First-principles data

a-SiO2 with 4.1 surface OH sites per nm², band of the antisymmetric Si-O stretch of O bonded to C and Si (mixed with the skeletal bend at Si bonded to C and three O; O-C stretch of CH3 bonded to O; one mode per cell) at the reacting site after the step O-H* + Si(nPr)(OMe)3 → O-Si(nPr)(OMe)2* + MeOH, 1.5 nm² cell
functional: r2SCAN+rVV10
remark: such values missed their lab check in r2SCAN+rVV10; one small patch, and a learned potential made the glass; the product may have lower forms
harmonic wavenumber: 833 cm-1